{"compound": "aqueous-phase oxidation of SiH(GeH3)(SiH3)-GeH3 (a model cluster for SiGe) with H2O2 at the Si-Ge bond", "system": "extra explicit H2O: 3, etchant: 1 mol/L, reaction type: multistep oxidation", "method": "ωB97M-V/SMD//B3LYP-D4", "remark": "this method missed its lab check", "Gibbs energy of the reactant complex relative to the separated reactants (25 °C) [kJ/mol]": 28.9, "Gibbs energy of the intermediate relative to the separated reactants (adduct, 25 °C) [kJ/mol]": 106.7, "Gibbs energy of the second transition state relative to the separated reactants (Ge-O forms, Si-Ge breaks, O-O breaks and 2 H transfers, 25 °C) [kJ/mol]": 139.8, "Gibbs energy of the product complex relative to the separated reactants (25 °C) [kJ/mol]": -382.9}
{"compound": "amorphous InGaZnO4 with 6.9 OH/nm²", "system": "reaction [C6H6N]* + HfCl4 → Cl* + [C6H6N]HfCl3 at a full inhibitor layer of aniline (bound by aniline + OH* → C6H6N* + H2O; 4.3 per nm²), less one molecule per cell,, 1.16 nm² supercell", "method": "r²SCAN+rVV10", "remark": "not checked against measurements; one patch of a glass that a learned potential made; the separated products may be too high; the slab has a lower form", "reaction energy (from the separated reactants to the separated products) [eV]": 0.51}
{"compound": "SnMe4 adsorbed on hydroxylated α-Al2O3(0001), with 15.3 bridging OH per nm²", "system": "non-dissociative adsorption, θ = 0.73 nm⁻²", "method": "HSE06-D3//r²SCAN+rVV10", "remark": "not checked against measurements", "adsorption energy (negative if bound) [eV]": -0.63}
{"compound": "β-gallium oxide", "system": "substitutional Pt impurity at the Ga site, on Ga bonded to 6 O at 2.00 Å on average, magnetization 1 μB per cell at charge 0 and 0 μB per cell at charge -1", "method": "HSE", "remark": "a lower electronic state was found; the carrier changes its orbital on the way; such barriers missed their lab check, and real ones can be far lower", "classical capture barrier from the configuration-coordinate curves (electron capture at charge 0) [eV]": 0.34, "Marcus capture barrier (electron capture at charge 0) [eV]": 0.31}
{"compound": "gas-phase OsH2 fragmenting into OsH and atomic hydrogen", "method": "CCSD(T)//ωB97X-D3(BJ)", "remark": "not checked against measurements", "bond dissociation energy at 0 K [eV]": 2.77}
{"compound": "monoclinic hafnium oxide", "space_group": "P21/c, #14", "system": "O monovacancy, at the O site with 3 Hf neighbors (average distance 2.08 Å), spin moment 1 μB in the +1 charge state and 0 μB in the 0 charge state, with the 0 charge state in a metastable structure", "method": "r²SCAN", "remark": "such values missed their lab check", "relaxation energy (charge +1, from the geometry of charge 0) [eV]": 1.00, "Huang Rhys factor (charge +1, from the geometry of charge 0)": 34, "effective phonon energy (charge +1, along the +1/0 configuration coordinate) [meV]": 24, "relaxation energy (charge 0, from the geometry of charge +1) [eV]": 0.92, "Huang Rhys factor (charge 0, from the geometry of charge +1)": 32, "effective phonon energy (charge 0, along the +1/0 configuration coordinate) [meV]": 22}
{"compound": "otherwise hydrogen-covered silicon (110) face", "system": "loss peak (mostly the Si-H stretch of SiH bonded to three Si) in the infrared difference spectrum (after less before, reacting groups only, field normal to the surface, 20 cm-1 line width) of the step Si2H5* → SiH* + SiH4(g) (at two bonded surface atoms (Si-Si2H5 and Si-H)), cell area 1.3 nm²", "method": "r²SCAN+rVV10", "remark": "the product may have lower forms", "harmonic wavenumber [cm-1]": 2154}
{"compound": "N at the Mo/β-Si3N4 coincidence phase boundary, (110) plane of Mo against (0001) plane of β-Si3N4", "system": "one solute per 1.05 nm² of interface, lattice-matched at 15:2 surface cells with a 19.5° twist, mismatch strain of 3.6% and 1.5% taken up by Si3N4", "method": "GGA-PBEsol", "remark": "the same calculation in r2SCAN missed its lab check; an idealized interface, with no sites tried inside the Si3N4; the fracture surfaces are metastable; includes a transfer of charge that parted faces wouldn't have", "Rice-Wang change in the work of separation per solute atom (negative if embrittling) (solute on the Si3N4 fracture surface) [eV]": 2.27}
{"compound": "surface reaction HCN_ads → CN_ads + H_ads on single-crystal Rh(111)", "method": "r²SCAN+rVV10//rev-vdW-DF2", "remark": "not checked against measurements; the slab's lower magnetic state isn't used", "reaction energy (each species adsorbed separately) [eV]": -0.11}
{"compound": "clean Mo(110)", "system": "surface Mo atom (bonded to H and 10 Mo, and to O of the adsorbate; 0.1 Å above the adsorbate-free surface's top heavy atom) beside reacted H2O (split into OH (on Mo) and H (on Mo)), adsorbate coverage of 0.89 per nm²", "method": "PBEsol ΔSCF on r²SCAN+rVV10 geometries", "remark": "other products may be lower", "core-level Mo 3d5/2 binding energy (from the Fermi level, calibrated to one measured line) [eV]": 227.89, "core-level Mo 3d5/2 binding-energy shift (relative to the substrate's own line) [eV]": -0.01}
{"compound": "N_O defect in a-In-Ga-Zn-O with a cation ratio of In:Ga:Zn = 4:1:1", "system": "O site whose first shell was In at 2.14, 2.18, 2.24 and 2.40 Å, electron chemical potential at the CBM, atomic chemical potentials set by ½N2 and ½O2", "method": "r²SCAN", "remark": "a learned potential made the glass; not checked against measurements, and a related check on crystals missed; a single hole may be bound too weakly; one site in one model", "formation energy (charge 0) [eV]": 4.73}
{"compound": "gaseous Ni(CO)2(PF3)", "system": "name: dicarbonyl(trifluorophosphine)nickel", "method": "r²SCAN-D4//ωB97X-D3(BJ)", "remark": "not checked against measurements", "vertical electron affinity [eV]": 1.30, "adiabatic electron affinity [eV]": 1.65, "anion vertical detachment energy [eV]": 1.79}
{"compound": "gas-phase dissociative electron attachment e⁻ + GeH(vinyl) → Ge(vinyl) + H⁻", "method": "B2GP-PLYP-D3(BJ)//ωB97X-D3(BJ)", "remark": "not checked against measurements", "thermochemical threshold energy at 0 K [eV]": 2.37}
{"compound": "a-Si3N4 slab terminated by NH2 (4.3 nm⁻²) and NH (4.3 nm⁻²)", "system": "benzenethiol adsorbed, 1.16 nm² supercell", "method": "optB88-vdW//r²SCAN+rVV10", "remark": "not checked against measurements; one patch of a glass that a learned potential made; the slab has a lower form", "molecular adsorption energy (negative if bound) [eV]": -0.91}
{"compound": "gaseous SiBr(NH2)3", "method": "ωB97X-D3(BJ)", "dipole moment [D]": 2.72}
{"compound": "RuAl (ruthenium aluminide)", "space_group": "Pm-3m, #221", "system": "(110) cleavage, cleaved between atomic layers 2.11 Å apart, each surface terminated by both Ru and Al", "method": "r²SCAN", "remark": "r2SCAN probably overstates the clean faces' magnetism", "largest atomic magnetic moment (at a rigid opening of 0.8 Å) [μB]": 0.32, "largest atomic magnetic moment (at a rigid opening of 1.05 Å) [μB]": 0.36, "largest atomic magnetic moment (at a rigid opening of 1.4 Å) [μB]": 0.38, "largest atomic magnetic moment (at a rigid opening of 1.9 Å) [μB]": 0.39, "largest atomic magnetic moment (at a rigid opening of 2.6 Å) [μB]": 0.39, "largest atomic magnetic moment (at a rigid opening of 3.6 Å) [μB]": 0.40}
{"compound": "the reaction CCCCC* → CCC* + C2* on Al-terminated Al3Ti(110)", "method": "optB88-vdW//rev-vdW-DF2", "remark": "not checked against measurements", "reaction energy (each species adsorbed separately) [eV]": -0.68}
{"compound": "amorphous oxide with a metal composition of In:Ga:Zn = 1:1:2", "system": "O atom (bonded to 1 Ga and 2 Zn; 3.21 Å from the defect) at an O vacancy (charge 0; the missing O was bonded to 2 In and 2 Zn; nearest metals Zn at 1.7 Å, In at 1.7 Å, In at 2.3 Å, Zn at 3.0 Å and Ga at 3.5 Å)", "method": "r²SCAN", "remark": "not checked against measurements; a learned potential made the glass; the structure isn't a minimum in HSE06; with the core hole its sign may differ", "initial-state O 1s binding-energy shift (relative to its element's mean in the defect-free film) [eV]": -0.75, "initial-state O 1s binding-energy shift (relative to the same atom without the defect) [eV]": -0.09}
{"compound": "Be-doped GaN in the planar-constrained layered hexagonal phase (18.8% cation substitution, compensating vacancies at 6.25% of N sites)", "system": "fully relaxed Ga39Be9N45 supercell, one special quasi-random structure", "method": "HSE06 on r²SCAN+rVV10 geometries", "remark": "this method missed its lab check", "computed band gap (counting any defect levels) [eV]": 2.13}
{"compound": "amorphous In-Ga-Zn oxide (In:Ga:Zn = 4:2:3)", "system": "O atom (bonded to 2 In and 1 Ga; 3.23 Å from the defect) at an O vacancy holding two H (charge 0; as two H on metals; the missing O was bonded to 4 In; nearest metals In at 2.1 Å, In at 2.2 Å, In at 2.6 Å, In at 2.6 Å and In at 3.3 Å)", "method": "r²SCAN", "remark": "not checked against measurements; a learned potential made the glass; with the core hole its sign may differ", "initial-state O 1s binding-energy shift (relative to its element's mean in the defect-free film) [eV]": -0.08, "initial-state O 1s binding-energy shift (relative to the same atom without the defect) [eV]": -0.13}
{"compound": "the gas-phase reaction MoH2Cp2 + Si(OH)(OSiH3)3 → MoH(OSi(OSiH3)3)Cp2 + H2", "system": "second reactant: a molecular model of a lone silanol; surface modeled: silica", "method": "r²SCAN-D4//ωB97X-D3(BJ)", "remark": "not checked against measurements", "activation enthalpy at 298 K (from separated reactants, singlet path) [kJ/mol]": 138.6}
{"compound": "bare Ru(0001)", "system": "reaction aniline → NHPh* + H* (by N-H scission), 1.01 nm² cell, gas at 10 Pa", "method": "transition-state theory on rev-vdW-DF2//r²SCAN+rVV10", "remark": "this method missed its lab check on sticking probabilities; assumes that the H is carried off; with estimated vibrations", "log10 of the net rate per site in s⁻¹, ignoring competing reactions (150 °C)": 4.2, "log10 of the net rate per site in s⁻¹, ignoring competing reactions (250 °C)": 4.4, "log10 of the net rate per site in s⁻¹, ignoring competing reactions (350 °C)": 4.3, "log10 of the net rate per site in s⁻¹, ignoring competing reactions (450 °C)": 4.3}
{"compound": "gas-phase dissociation WCp(CO)2(NO)⁺ → WCp(CO)(NO) + CO⁺", "method": "ωB97M-V//ωB97X-D3(BJ)", "remark": "not checked against measurements; a ground state's spin is unsure", "dissociation energy at 0 K [eV]": 9.27}
{"compound": "baddeleyite (zirconia)", "system": "substitutional As impurity at the Zr site, charge -2, spin 1/2, about C1 symmetry, nucleus: O with 3 Zr at 2.05 to 2.16 Å, 2.91 Å from the atom with the most spin", "method": "r²SCAN on HSE06 geometries", "remark": "this charge is never the stable one", "quadrupole coupling eQVzz/h of ¹⁷O [MHz]": -0.95, "net spin on the atom (in its Voronoi cell) [electrons]": 0.013}
{"compound": "amorphous In-Ga-Zn oxide (In:Ga:Zn = 3:1:2)", "system": "Ga atom (bonded to 4 O; 3.70 Å from the defect) at an O vacancy holding one H (charge +1; as H on metal; the missing O was bonded to 3 In and 1 Zn; nearest metals Zn at 1.8 Å, In at 2.1 Å, In at 2.5 Å, In at 2.6 Å and Zn at 3.6 Å)", "method": "LAK on r²SCAN geometries", "remark": "such values missed their lab check; a learned potential made the glass", "quadrupole coupling C_Q of ⁷¹Ga [MHz]": 12.2}
{"compound": "alpha-cristobalite SiO2 (101) surface, single silanol coverage 4.9 /nm²", "system": "reaction O-H* + PO(OMe)3 → O-PO(OMe)2* + MeOH (first ligand exchange), 1.63 nm² surface cell", "method": "transition-state theory on r²SCAN+rVV10", "remark": "this method missed its lab check on barriers", "log10 of the rate constant of crossing the barrier in s⁻¹ (from the adsorbed state, 400 °C)": -2.3}
{"compound": "the Σ11 (995)/(-3 -3 13)[1-10] asymmetric tilt grain boundary in fcc Al", "method": "r²SCAN", "remark": "not checked against measurements; a lower structure may exist", "work of separation [J/m²]": 1.67}
{"compound": "CaPt2", "space_group": "P63/mmc", "system": "r2SCAN structure", "method": "r²SCAN with spin–orbit coupling", "mean Fermi velocity [×10⁵ m/s]": 3.46}
{"compound": "AlH3Cl_ads → AlH2Cl_ads + H_ads on aluminum-terminated Al3Ta(110)", "method": "RPBE//rev-vdW-DF2", "remark": "this method puts whole depositions too far uphill", "reaction energy (each species adsorbed separately) [eV]": 0.02}
{"compound": "polar orthorhombic (Pca21) HfO2 with uncompensated vacancies on 4.69% of the O sites", "system": "stress-free, Hf32O61 cell, single domain, axis 1 the long one and 3 along the polarization as counted from fluorite", "method": "LDA", "remark": "not checked against measurements", "piezoelectric constant e33 [C/m²]": -1.95, "piezoelectric constant e31 [C/m²]": -1.12, "piezoelectric constant e32 [C/m²]": -1.37, "piezoelectric constant e15 [C/m²]": -0.09, "piezoelectric constant e24 [C/m²]": 0.74}
{"compound": "initially clean Ir(111) after adsorption of 11.8 F atoms per nm²", "system": "reaction 1/2 F2(g) → F(surface), 0.76 nm² surface cell", "method": "RPBE//r²SCAN+rVV10", "remark": "r2SCAN+rVV10 missed its lab check", "mean reaction energy (from zero up to this coverage) [eV]": -2.05, "mean reaction energy (from 7.9 per nm² up to this coverage) [eV]": -1.97}
{"compound": "the reaction COOH* → CO2* + H* on Ni(111)", "method": "RPBE//rev-vdW-DF2", "activation barrier from the adsorbed reactant [eV]": 1.01}